First-principles data

CuAgSc2S4 in P2221, 2 + 2 superlattice
functional: GGA-PBEsol
electron band mass: 0.90 m0

Y2InGaC2O2 in P3m1, 1 + 1 superlattice
functional: GGA-PBEsol
electron band mass: 0.66 m0

α-cristobalite germanium dioxide
functional: HSE
electron band mass: 0.45 m0

Si4N4SO in Cm
functional: HSE
electron band mass: 0.72 m0

LaAgCdP2 in P3m1
functional: WC
electron band mass: 0.37 m0

CsRbZn2P2 in P-3m1
functional: SCAN+rVV10
electron band mass: 0.39 m0

perovskite-type rubidium niobate in Amm2
functional: mBJ
electron band mass: 0.80 m0

LiNbO3-type magnesium titanate
functional: MS-B86bl
remark: doubtful
electron band mass: 1.84 m0

Li3AgH4S4 in P2
functional: optB88-vdW
electron band mass: 0.45 m0

BeMgCdSSe2 in Pmn21, 2 + 2 superlattice
functional: HSE
electron band mass: 0.21 m0

wurtzite magnesium sulfide
functional: HSE
electron band mass: 0.27 m0

Pb3Se2I2 in C2/m
functional: r²SCAN
electron band mass: 0.37 m0

SnSi3 in I-42d
functional: GGA-PBEsol
electron band mass: 0.25 m0

CsKRbAu3As2 in R3m, 1 + 1 superlattice
functional: OFR2
remark: doubtful
electron band mass: 0.33 m0

Cs2MnCdBr6 in P-6m2, 2 + 2 superlattice
functional: SOGGA
remark: not the ground state
electron band mass: 2.51 m0

CsKCAs2 in Cm, 1 + 1 superlattice
functional: AM05
remark: doubtful
electron band mass: 1.05 m0

TiO2 (titanium dioxide) in I41/amd
functional: SG4
electron band mass: 0.94 m0
expt.: TiO2 (anatase, I41/amd): electron mass 1 m_e (single crystal)

CuAgP2N4 in P2221, 2 + 2 superlattice
functional: r²SCAN
electron band mass: 0.46 m0

Ca2VO3 in P-3m1
functional: r²SCAN
remark: not the ground state
electron band mass: 0.59 m0

BaSrO4 in P-1, 2 + 2 superlattice
functional: GGA-PBEsol
electron band mass: 0.85 m0

RbZnAs in P63/mmc
functional: r²SCAN
electron band mass: 0.08 m0

LiTaFeSn in F-43m
functional: GGA-PBEsol
electron band mass: 0.48 m0

Al2SeSBrCl in Pm, 2 + 2 superlattice
functional: TPSS
electron band mass: 0.42 m0

wurtzite magnesium selenide in P63mc
functional: GLLB-SC
electron band mass: 0.24 m0

MgPb2SnS4 in C2/m
functional: r²SCAN
electron band mass: 0.27 m0

Ag2InGaO4 in P2/m, 1 + 1 superlattice
functional: mBEEF
electron band mass: 0.32 m0

NaLiCa2Cl6 in R3, 1 + 1 superlattice
functional: GGA-PBEsol
electron band mass: 0.42 m0

SnSe in P21/m
functional: r2SCAN+rVV10
electron band mass: 0.19 m0

AlSiSb in P3m1
functional: HSE
electron band mass: 0.14 m0

Ir2Sn2SeS in P-1, 4 + 4 superlattice
functional: r²SCAN
electron band mass: 1.79 m0

ZnCdC2N4 in R-3m, 1 + 1 superlattice
functional: r²SCAN
electron band mass: 0.68 m0

K2Na2PoTe in P4/nmm, 2 + 2 superlattice
functional: GGA-PBEsol
electron band mass: 0.18 m0